Computed values

When the F-43m phase of SiGe with Zn-for-Ge substitution at 6.25% of the Ge positions (doping level 1.5×10²¹ cm⁻³) (ordered alloy supercell, periodic charge-neutral doping, pristine r2SCAN lattice constants, SOC not included) is calculated with r2SCAN meta-GGA (remark: not checked against measurements), the change in VBM energy due to doping, with the host atom cores as reference is 0.378 eV, the valence-band-edge spectral weight after doping is 86 %, the Zn character at the top of the valence band is 8.3 %, the CBM shift upon doping, with host-core alignment is 0.167 eV, the remaining spectral weight at the bottom of the conduction band is 97 % and the Zn share of the CB edge is 2.2 %.
When AlTi$_{2}$C [No. 194] (MAX phase, shear system (10$\bar{1}$0)[$\bar{1}$2$\bar{1}$0], all other stress components held at zero) is calculated with r2SCAN meta-GGA, the E$_{strain}$ at shear strain γ = 1.4% is 1.1 meV atom⁻¹, the E$_{strain}$ at shear strain γ = 3.5% is 6.8 meV atom⁻¹, the E$_{strain}$ at shear strain γ = 7% is 27.1 meV atom⁻¹, the E$_{strain}$ at shear strain γ = 10.5% is 60.0 meV atom⁻¹, the E$_{strain}$ at shear strain γ = 14% is 104.6 meV atom⁻¹ and the E$_{strain}$ at shear strain γ = 17.5% is 158.6 meV atom⁻¹.
We ran binary-encounter-Bethe (BEB) theory on Hartree-Fock orbitals with an ωB97M-V threshold on gaseous HfF4(NCMe) (name: (acetonitrile)tetrafluorohafnium) (remark: not checked against measurements; its ionization threshold is unsure) and found that its total ionization cross section at an incident electron energy of 15 eV is 0.154 Å².
When Ga-site Be next to O-site C in β-gallium oxide (charge +1, at a 4-fold site of Ga, 4-fold site of Ga and a 3-fold site of O, C1 symmetry, local vibrational mode: the highest of 3, mainly a stretch of O-C) is calculated with r2SCAN meta-GGA, the kinetic energy distribution (KED) fraction for the C atom in the defect is 0.59 and the modal KE fraction (O neighbour, 1.27 Å from defect C) is 0.40.
When an ordered monolayer of the phosphonic acid C7H9O3P (R-PO(OH)2 → RPO3H* + ½ H2, R = benzyl) on bare Ni(111) (3.21 molecules per nm², 1 per cell) is calculated with r2SCAN+rVV10 on rev-vdW-DF2 geometries (remark: not checked against measurements), the reaction energy per molecule relative to the uncoated surface and gas-phase molecules (negative = favorable) is -2.33 eV and the work function of the bare surface is 5.01 eV.
We ran r2SCAN meta-GGA on Ar at the Σ5 (310)[001] symmetric tilt grain boundary in bcc Mo (substituting on the most compressed Mo site, one solute atom per 0.78 nm²) (remark: this method missed its lab check) and found that its ΔE$_{seg}$ (bulk Mo substitutional reference, negative = exothermic segregation) is -0.30 eV.
We ran dielectric-dependent r2SCAN hybrid on r2SCAN geometries on Si on In's site at the In core of the Lomer edge dislocation in InP [F-43m] (Burgers vector 1/2⟨110⟩, line along ⟨110⟩, glide plane (001), core structure: 5/7 ring, one defect per 16.7 Å of line) (remark: the same calculation in r2SCAN missed its lab check in Si; includes the potential of a charged line, which depends on the cell; the crystal between the cell's cores is strongly sheared) and found that its E$_{b}$ to the dislocation (q = +1, E$_{b}$ > 0 attractive) is 1.49 eV.
When polar orthorhombic (Pca21) ZrO2 with Ba on 6.25% of the cation sites and compensating vacancies on 3.12% of the O sites ((111) film at 0% biaxial strain, one quasi-random Zr30Ba2O62 cell, uniform polarization reversal with oxygen crossing the cation planes, through Pbcm) is calculated with r2SCAN+rVV10 (remark: this method missed its lab check; real films switch at far lower fields), the ideal coercive field from the steepest point of the switching energy profile, forward is 16.0 MV/cm and the theoretical intrinsic coercivity from the steepest slope of the polarization-reversal path, backward is 14.2 MV/cm.
We ran r2SCAN+rVV10 on rescaled r2SCAN geometries on Cl migration by the interstitial mechanism in TiB2 [P6/mmm] (remark: not checked against measurements; one hop wasn't confirmed by a DFT saddle, so a barrier may be higher) and found that its classical (001) in-plane migration barrier (no ZPE) is 1.15 eV and its migration energy E$_{m}$ within the (001) plane including r2SCAN ZPE is 1.12 eV.
We ran r2SCAN on HSE06 geometries on O-site S next to O-site S in baddeleyite-type hafnium oxide (charge -1, spin 1/2, on the O site with 3 Hf at a mean 2.08 Å and the O site with 3 Hf at a mean 2.08 Å, about C1 symmetry, nucleus: Hf with 7 O at 2.07 to 2.29 Å, 3.09 Å from the atom with the most spin) (remark: hardly checked against measurements for such a metal; the orbital term is left out, and may be large; the isotropic part lacks core polarization) and found that its isotropic hyperfine coupling constant of ¹⁷⁷Hf is -19.0 MHz and its ¹⁷⁷Hf dipolar HFC A$_{dip}$ (A∥ = A$_{iso}$ + 2A_dip) is 4.98 MHz.
When an N atom (bonded to 1 Al at 1.90 Å and 3 Ga at 1.95 to 2.00 Å; 3.1 Å from the defect's centre; 6.1 Å into the Al0.25Ga0.75N from the interface at the Ga face (0001) of GaN) at an N vacancy (charge 0; spin moment 1 μB; 6.1 Å into the Al0.25Ga0.75N from the interface at the Ga face (0001) of GaN) in a stack of coherent epitaxial film of Al$_{0.25}$Ga$_{0.75}$N on the (0001) surface of GaN is calculated with HSE06 ΔSCF (remark: atoms' shifts narrowly missed their lab check; one small model of the interface; the alloy is an ordered stand-in; the mean of any spin-split line; includes this model's interface dipole), the N 1s core-level shift relative to the mean binding energy inside defect-free GaN is -0.11 eV.
When an ordered monolayer of the phosphonic acid C6H7O3P (R-PO(OH)2 → RPO3H* + ½ H2, R = phenyl) on unmodified TiC (100) surface (4.29 molecules/nm², 2 per cell) is calculated with rev-vdW-DF2 (remark: this kind of calculation missed its lab check; such changes were mostly too negative), the overlayer-induced change in work function ΔW is -0.52 eV.
We ran PBEsol on HSE06 geometries on O-site F next to Zr-site Ge in monoclinic zirconia [No. 14] (charge 0, spin 1/2, on the O site with 3 Zr at a mean 2.09 Å, about C1 symmetry, nucleus: Zr with 7 O at 2.06 to 2.28 Å, 3.74 Å from the atom with the most spin) (remark: this charge is never the stable one; the isotropic part lacks core polarization) and found that its b(⁹¹Zr) (axial hf coupling, A∥ = a + 2b) is -0.76 MHz.
When the reaction Co(iPr-amd)2* → Co(CH3CH(CH3)NC(CH3)NC(CH3)CH3)(iPr-amd)* + H* on Co/Si-terminated CoSi(100) precovered with 10.2 H per nm² (1.56 nm² cell, iPr-amd: N,N'-diisopropylacetamidinate) is calculated with RPBE//rev-vdW-DF2 (remark: close to its periodic image, so may depend on the cell's size; the barrier may be far too high, as the path may not begin at the reactant's lowest pose; may be bound too weakly, as this method favours another spin; the reactant is unbound in this method, so this means little), the barrier height from the adsorbed reactant to the transition state is 0.81 eV.
When the bound He–vacancy pair, with the vacancy on the W site, in tungsten carbide [No. 187] (6 C and 8 W around the helium atom) is calculated with r2SCAN meta-GGA (remark: not checked against measurements), the interstitial He–vacancy binding energy without zero-point correction (positive = attractive) is 3.88 eV and the vacancy trapping energy of interstitial helium with zero-point correction (positive when trapping is favorable) is 3.90 eV.
We ran HSE06-D3(BJ)//r2SCAN+rVV10 on the reaction GeH4(g) + NH2* → NH(GeH3)* + H2(g) (exchange with a surface group; the two bonds swap partners) at a surface Ga atom on otherwise H-covered GaN(0001) (H on three top atoms in four, a neighbouring Ga bears H, 1.05 nm² cell) (remark: not checked against measurements; the surface rearranged as it relaxed) and found that its energy barrier measured from an intermediate is 1.41 eV, its apparent barrier referenced to separated reactants is -0.05 eV and its reverse reaction barrier measured from an intermediate is 1.18 eV.
When the reaction Al(CH3)3* → Al(CH3)2* + CH3* on Al/Ni-terminated NiAl(110) precovered with 3.2 CH2CHCH2 per nm² (0.94 nm² cell) is calculated with optB88-vdW//rev-vdW-DF2 (remark: the same calculation in rev-vdW-DF2 missed its lab check on clean surfaces' barriers; the saddle has no imaginary mode on a rigid slab), the transition-state energy relative to the separately adsorbed products is 0.54 eV.
We ran r2SCAN ΔSCF on an O atom (neighbours Zn at 1.90 Å (which has 5 O), In at 2.09 Å (5 O), In at 2.13 Å (6 O), In at 2.25 Å (6 O)) in amorphous In-Zn oxide (In:Zn = 2:1) (defect-free, quenched sample 6) (remark: not checked against measurements; a learned potential made the glass) and found that its ΔE$_{B}$(O 1s) with respect to the pristine-film O average is -0.15 eV.
When neutral Ge–Si bond hydrolysis in Ge(OH)F$_{2}$–SiH$_{3}$ (SiGe cluster model) in water (alt. to lowest path found, associative mechanism, pure H₂O, 3 additional explicit H₂O) is calculated with r2SCAN-D4/SMD//B3LYP-D4 (remark: this method missed its lab check; rough, as a constrained structure stands in for a saddle; ωB97M-V's barriers for Ge and SiGe are far above those from measured etch rates), the Gibbs free energy barrier at 25 °C (largest rise from the reactants or any preceding minimum) is 177.8 kJ mol⁻¹.
We ran r2SCAN meta-GGA on an O atom (bonded to 2 Ga; to 3 Ga without the defect; 2.64 Å from the defect) at an O vacancy holding one H (charge -1; as H on metal; the missing O was bonded to 2 In and 2 Ga; nearest metals Ga at 2.3 Å, In at 2.3 Å, Ga at 2.5 Å, In at 2.7 Å and Ga at 2.8 Å) in amorphous ternary oxide containing indium and gallium in a mole ratio of 1 to 1 (remark: such values missed their lab check; a learned potential made the glass; it may ionize in a larger cell; metals trap two of the electrons, and in HSE06 such forms are almost never as stable as charge +1) and found that its C_Q(¹⁷O) is 5.88 MHz and its asymmetry parameter η of the electric field gradient tensor is 0.60.
When an N vacancy with added H near the interface of Si$_{3}$N$_{4}$ on the polar faces of GaN (5.1 Å from the Ga-face GaN (0001) interface (interface 1) into the amorphous Si$_{3}$N$_{4}$) is calculated with HSE06 hybrid DFT (remark: one site in one model; the passivant doesn't stay bonded at the defect; includes a wider rearrangement of the stack; its rebonding leaves an atom further out short of a bond; its depth differs with its charge; this method missed its lab check), the E(+2/+1) − E$_{V}$, with E$_{V}$ of GaN is 2.07 eV and the E(+1/0) − E$_{V}$, with E$_{V}$ of GaN is 2.95 eV.
When a Zn atom (bonded to 4 O; 3.68 Å from the defect) (the lower in coupling of 2 such) at an O vacancy with one H 4.2 Å away (charge -1; as H on metal; the missing O was bonded to 1 Ga and 3 Zn; the metals nearest to the vacant site are Zn at 1.4 Å, Zn at 1.4 Å, Zn at 1.6 Å, Zn at 3.4 Å and Zn at 3.4 Å) in In-Ga-Zn oxide (amorphous, 1:3:6 metal atomic ratio) is calculated with HSE06 on r2SCAN geometries (remark: such values missed their lab check; a learned potential made the glass; metals trap two of the electrons, and in HSE06 such forms are almost never as stable as charge +1), the nuclear quadrupole coupling constant C_Q of ⁶⁷Zn is 20.0 MHz.
We ran TASK on a Ge dangling bond (backed by three O) with P in place of the Ge near the interface of GeO2 on Ge(001) (depth in a-GeO$_{2}$ = 3.6 Å, relative to interface 2) (remark: one site in one model; one charge is only metastable; the same calculation in HSE06 missed its lab check) and found that its (+1/0) charge transition level above the Ge VBM is -0.84 eV.
When Al-site Ca next to Al-site Mg in aluminum nitride (charge +1, spin 3/2, about Cs symmetry, nucleus: Ca with 5 N at 2.20 to 2.75 Å, part of the defect, 2.2 Å from the atom with the most spin) is calculated with PBEsol on HSE06 geometries (remark: a state with opposed spins is lower; the ground state is unsure; the isotropic part lacks core polarization), the isotropic ⁴³Ca hyperfine coupling a is 3.26 MHz and the anisotropic ⁴³Ca hyperfine constant b (A∥ = a + 2b) is 2.48 MHz.
We ran r2SCAN ΔSCF on a Zn atom (with a share of the trapped electrons; neighbours O at 1.96, 2.08 and 2.09 Å; nearest metal Zn at 2.39 Å; 1.78 Å from the defect) at an O vacancy holding one H (charge -1; as H on metal; the missing O was bonded to 1 Ga and 3 Zn; nearest metals Zn at 1.7 Å, Ga at 1.7 Å, Zn at 1.8 Å, Zn at 2.1 Å and Zn at 3.7 Å) in amorphous ternary oxide containing gallium and zinc in a mole ratio of 1 to 1 (remark: not checked against measurements; a learned potential made the glass; it may ionize in a larger cell; metals trap two of the electrons; without the cell's charged background, about 0.2 eV higher per unit of positive charge) and found that its ΔE$_{B}$(Zn 2p) with respect to the pristine-film Zn average is -0.67 eV.
When the [Cu(NH$_{2}$OH)$_{3}$(H$_{2}$O)$_{3}$]2+ cation in aqueous media (octahedral, doublet, ligand bound by 1 O on N and 2 amine N, protonated at O on N ×2 and amine N; ligand, in any protonation state: hydroxylamine) is calculated with B3LYP-D4/C-PCM with 12 explicit outer waters, the average distance from copper to the coordinated amino nitrogen is 2.035 Å, the mean bond length from Cu to the ligand's O on N is 2.048 Å, the mean Cu–O(water) bond distance is 2.303 Å, the n$_{HB}$ donated to outer-shell waters is 7 and the number of H-bonds accepted by the solute from the outer waters is 4.
When substitutional As next to substitutional Pt in silicon (N↑ − N↓ equivalent to 0 μB at q = +1 and 1 μB at q = 0) is calculated with DD-r2SCAN (remark: the carrier changes its orbital on the way; such barriers missed their lab check, and real ones can be far lower), the ΔE$_{b}$ for e⁻ capture (Marcus), initial charge state +1 is 0.46 eV and the Marcus barrier for hole capture in charge state 0 is 0.42 eV.
We ran LAK on r2SCAN geometries on an O atom (bonded to 2 In and 1 Ga; 3.57 Å from the defect) at an O vacancy (charge +2; the missing O was bonded to 2 In and 2 Zn; nearest metals Zn at 1.8 Å, In at 2.3 Å, In at 2.3 Å, Zn at 2.8 Å and Ga at 3.3 Å) in In-Ga-Zn oxide (amorphous, 1:1:2 metal atomic ratio) (remark: such values missed their lab check; a learned potential made the glass) and found that its C_Q(¹⁷O) is -3.18 MHz.
We ran HSE06 hybrid DFT on O_i near the a-La$_{2}$O$_{3}$/a-SiO$_{2}$ interface (4.4 Å deep in a-La$_{2}$O$_{3}$ from interface 1, coordination 2 La + 1 Si (q = +2), 2 La + 1 Si (q = -2)) (remark: one site in one model; the defect moves or rebonds away from this site; its depth differs with its charge; this method missed its lab check; includes rebonding) and found that its ΔQ (+2/0) is 21.4 amu^½ Å.
When an ordered monolayer of the phosphonic acid C18H39O3P (R-PO(OH)2 → RPO3* + H2, R = octadecyl) on clean platinum (111) surface (4.28 molecules/nm², 2 per cell) is calculated with rev-vdW-DF2 (remark: this kind of calculation missed its lab check; such tilts were far too large), the mean tilt angle θ of the tails relative to the surface normal is 42 °.
We ran r2SCAN-D4/SMD//B3LYP-D4 with 12 explicit outer waters on the aqueous ligand substitution [Sn(H$_{2}$PO$_{4}$)(OH)$_{3}$(H$_{2}$O)$_{2}$] + H$_{3}$PO$_{4}$ → [Sn(H$_{2}$PO$_{4}$)$_{2}$(OH)$_{2}$(H$_{2}$O)$_{2}$] + H$_{2}$O (ligand, in any protonation state: phosphate) (remark: not checked against measurements, and ωB97M-V/SMD's mean absolute error on binding constants is 2.5 log units) and found that its log K at 25 °C is 0.5.
We ran r2SCAN with HSE06 band edges on Fe on Al's site in GaAl3P4 [P-43m] (an ordered alloy) (remark: this method missed its lab check) and found that its most positive stable charge is 0.00 e and its lowest thermodynamically stable charge state is -1 e.